First-principles data

* ML SnTe (structure type: SnS), at +2% biaxial strain, uniform polarization reversal at fixed lattice, at the transition state: r2SCAN+rVV10 (remark: not checked against measurements) shortest Sn-Te distance (Sn with 5 neighbors) 2.89 Å, longest Sn-Te distance (Sn with 5 neighbors) 3.52 Å